Compound; Symmetry; Case; experiment; Theory; Remark; Result
spinel ZnCr2S4; Fd-3m; -; -; r2SCAN+rVV10; with HSE06's ε∞; maximum phonon frequency at Γ with the non-analytical term correction 399 cm^-1
CsSc(SeO3)2; Pnma; -; -; revPBE; it relaxed far from the starting structure; formation energy per atom -1.6 eV per atom
cubic dysprosium oxide; -; with r2SCAN cell and atomic positions; band gap = 4.8 eV; PBE0; 4f levels left out; calculated smallest direct gap 6.22 eV
covellite copper(II) sulfide; #194; -; -; MS2; the same as without the splitting, since it is a metal in MS2; maximum phonon frequency at Γ with the non-analytical term correction 458 cm^-1